Q: What does GGA-PBE give for Nb_Hf in FeB-type HfSi (6.25% Nb doping)?
A: The density of states within about 0.4 eV of the Fermi energy is 0.299 states/eV per atom.

Q: What does rev-vdW-DF2 give for neutral V_W in trigonal WNbS3Te [P3m1, no. 156] ((0001) biaxial strain ε = +0.8% (indexed on the ordered crystal's axes), 24 atoms per cell)?
A: The density of states within about 0.4 eV of the Fermi energy is 0.587 states/eV per atom.

Task: estimate the DFT-LDA result for neutral V_Nb in trigonal NbTaHfC3 [P3m1, no. 156] (supercell of 24 atoms).
Answer: density of states within about 0.4 eV of the Fermi energy 0.267 states/eV per atom

Q: What does GGA-PBEsol give for NaCl-type CdTe (remark: doubtful)?
A: The density of states within about 0.4 eV of the Fermi energy is 0.374 states/eV per atom.

Task: estimate the GGA-PBE result for Ta_Hf in orthorhombic ordered Hf0.5Ti0.5Si2 [Amm2, no. 38] (1 of 9 replaced).
Answer: density of states within about 0.4 eV of the Fermi energy 0.295 states/eV per atom

Q: What does GGA-PBE give for P substituting for N (site 2 of 2) in HfTi2N3 [Immm] (6.67% P)?
A: The density of states within about 0.4 eV of the Fermi energy is 0.445 states/eV per atom.

Q: What does MS2 give for trigonal Ni4Pt3Ge3Si [P3m1, no. 156]?
A: The density of states within about 0.4 eV of the Fermi energy is 0.420 states/eV per atom.

Q: What does vdW-DF-C09 give for In3B2AlSb6 [P2]?
A: The density of states within about 0.4 eV of the Fermi energy is 0.077 states/eV per atom.

Task: estimate the optB86b-vdW result for Ti_Zr in trigonal Ta2ZrC3 [P-3m1, no. 164] (1 of 4 replaced).
Answer: density of states within about 0.4 eV of the Fermi energy 0.314 states/eV per atom

Q: What does DFT-LDA give for In_Pb in rhombohedral Sn2PbAu2Mg [R3m, no. 160] (1 of 4 replaced)?
A: The density of states within about 0.4 eV of the Fermi energy is 0.377 states/eV per atom.

Task: estimate the SCAN result for PtIrPd2Ge2Si2 [Pm].
Answer: density of states within about 0.4 eV of the Fermi energy 0.232 states/eV per atom

Task: estimate the GGA-PBEsol result for rhombohedral Co6Ir [R-3, no. 148] (remark: doubtful).
Answer: density of states within about 0.4 eV of the Fermi energy 1.420 states/eV per atom

Q: What does r²SCAN give for fcc Ru?
A: The density of states within about 0.4 eV of the Fermi energy is 1.007 states/eV per atom.

Task: estimate the r2SCAN+rVV10 result for hexagonal Ga4Ti5 [P63/mcm, no. 193].
Answer: density of states within about 0.4 eV of the Fermi energy 0.976 states/eV per atom

Task: estimate the optB88-vdW result for neutral S_Pt (site 1 of 3) in trigonal Pt3SSe5 [P3m1, no. 156] (supercell of 36 atoms).
Answer: density of states within about 0.4 eV of the Fermi energy 0.242 states/eV per atom

Task: estimate the GGA-PBEsol result for a neutral Si vacancy (site 1 of 4) in GeSi2C3 [Cm] (36-atom cell).
Answer: density of states within about 0.4 eV of the Fermi energy 0.226 states/eV per atom